Simulation summary

r²SCAN gives AuPdPtZn [#216] a reflectivity for light of wavelength 450 nm of 55 %, a reflectivity for light of wavelength 550 nm of 58 %, a reflectivity for light of wavelength 633 nm of 58 % and a reflectivity for light of wavelength 650 nm of 59 %.

r²SCAN+U+rVV10 predicts that Cl5HgMo [#2] has an E_hull of 64 meV atom⁻¹, a mass density of 3.99 g cm⁻³ and an E_form (SOC) of -1.012 eV per atom.

r²SCAN predicts that Ag2Au3Pd3 [#71] has an average partial charge on palladium by Bader partitioning of 0.02 e, an average partial charge on silver by Bader partitioning of 0.19 e and an average partial charge on gold by Bader partitioning of -0.15 e.

r²SCAN+U+rVV10 predicts that Br3InV [#62] has an average QTAIM atomic volume of In of 28.6 Å³, an average QTAIM atomic volume of V of 12.3 Å³ and an average QTAIM atomic volume of Br of 32.3 Å³.

r²SCAN gives Ca2PtRhSn4 [#38] a N(EF) of 0.36 per eV per atom.

r²SCAN+U predicts that F4HPu [#63] has a per-atom electron population of the occupied F(2p) states of 5.5 and a DOS-weighted average of E − E_VBM over occupied F 2p states of -5.62 eV.

r²SCAN gives Ga2Ir3Y [#191] a calculated VBM–CBM gap of 0.00 eV.

r²SCAN gives Mg3Pd4Si [#139] an average partial charge on magnesium by Bader partitioning of 1.59 e, an average partial charge on palladium by Bader partitioning of -1.26 e and an average partial charge on silicon by Bader partitioning of 0.28 e.

r²SCAN predicts that AlLa3Sn2 [#62] has a per-atom electron population of the occupied La(5d) states of 2.1, a DOS-weighted average of E − EF over occupied La 5d states of -1.47 eV, a per-atom electron population of the occupied La(4f) states of 0.1, a DOS-weighted average of E − EF over occupied La 4f states of -1.24 eV, a per-atom electron population of the occupied Al(3p) states of 2.1 and a DOS-weighted average of E − EF over occupied Al 3p states of -2.46 eV.

r²SCAN+U+rVV10 gives CsMoBr6 [C2/c] an average partial charge on cesium by Bader partitioning of 0.86 e, an average partial charge on molybdenum by Bader partitioning of 1.81 e and an average partial charge on bromine by Bader partitioning of -0.44 e.

r²SCAN predicts that BaInSn4 [#71] has an enthalpy of formation of -0.32 eV per atom.

r²SCAN gives CuNPdSr2 [#123] a ρλ along the worst axis of 128 ×10⁻¹⁶ Ω m².

r²SCAN+rVV10 predicts that C6H17GeN3S3 [#2] has a B/G ratio of 2.20, a speed of longitudinal sound waves of 3.91 km s⁻¹, a shear wave velocity of 2.08 km s⁻¹, a Debye-averaged speed of sound of 2.32 km s⁻¹, a Debye temperature (ΘD) of 326 K and a lower limit of lattice thermal conductivity of 1.0 W/m·K.

r²SCAN gives BiCa2Pd6Sb [#12] a hyperbolic window width of 0.00 eV and a mean imaginary part of the interband dielectric function from 800 to 2500 nm of 31.

r²SCAN+rVV10 shifted to the HSE06 gap predicts that C10H10CrO5S [#2] has an optical absorption edge at 1 μm⁻¹ (direct transitions only) of 3.29 eV, a calculated onset–gap separation (E_onset − E_gap) of 0.04 eV, an optical absorption edge at 10 μm⁻¹ (direct transitions only) of 3.43 eV, a 589 nm absorption coefficient due to k-conserving transitions of 0.00 per μm and a η_max of an ideal 0.5 μm thick solar cell (direct transitions only) of 2.1 %.

r²SCAN gives GeIrMnMo [#216] an enthalpy of formation of -0.24 eV per atom.

r²SCAN+U predicts that Fe3Li4Mn3O16Sb2 [#1] has a hole effective mass at 26° from the normal to the bc plane of 2.2 mₑ, a mh* (19° from b) of 3.8 mₑ and a hole mass 5° off [1−1−1] of 9.8 mₑ.

r²SCAN+rVV10 predicts that Cu3TaTe4 [P-43m] has a density of states effective mass for electrons of 2.3 mₑ, a NC (300 K) of 9e+19 cm^-3, a gap to the next-higher conduction band of 0.37 eV, a mh of 0.56 mₑ, a density of states effective mass of holes of 1.2 mₑ and a 300 K effective density of valence-band states NV of 3.3e+19 cm^-3.

r²SCAN gives Au2Rh2Y5 [#64] a N(EF) of 0.72 per eV per atom.

r²SCAN + SOC gives Cs2CaMgAs2 [Ibam] a VB spin splitting of 0.00 meV, a valence-band linear Rashba/Dresselhaus spin-splitting coefficient of 0.00 eV Å, a CB spin splitting of 0.00 meV and a spin-splitting coefficient αCB of 0.00 eV Å.

r²SCAN predicts that IrMg6Rh5 [#71] has an average QTAIM atomic volume of Mg of 5.1 Å³, an average QTAIM atomic volume of Rh of 23.9 Å³ and an average QTAIM atomic volume of Ir of 27.0 Å³.

r²SCAN+U predicts that Ca2CoNbO6 [#14] has a density of states effective mass for electrons of 2.1 mₑ, a NC (300 K) of 7.6e+19 cm^-3, a gap to the next-higher conduction band of 0.00 eV, a mh of 4.7 mₑ, a density of states effective mass of holes of 10 mₑ and a 300 K effective density of valence-band states NV of 8.5e+20 cm^-3.

r²SCAN gives MgPdGa3 [P21/c] a Vzz(Mg) of -0.98 ×10²¹ V/m², a Mg-site field-gradient asymmetry parameter of 0.53, a Mg quadrupolar coupling constant CQ (absolute value) of 4.71 MHz, a Mg NQR frequency ν_NQR (highest line) of 1.35 MHz, a Vzz(Pd) of 3.97 ×10²¹ V/m² and a Pd-site field-gradient asymmetry parameter of 0.47.

r²SCAN predicts that Ta6Nb2Au [C2/m] has an average QTAIM atomic volume of Ta of 17.6 Å³, an average QTAIM atomic volume of Nb of 16.3 Å³ and an average QTAIM atomic volume of Au of 22.6 Å³.